formula, case, theory, shortest W–W bond [Å], largest bonded W–W distance [Å], W–N(ads) bond length [Å]
bare W(110), "surface W atom (bonded to 10 W, and to N of the adsorbate; 0.1 Å above the adsorbate-free surface's top heavy atom) beside intact adsorbed pyrrole, coverage 0.88 per nm²", r2SCAN+rVV10, 2.70, 3.22, 2.21